Computed values

tetragonal AlPd2Mg (#123) by TM => volume 14.9 Å³/atom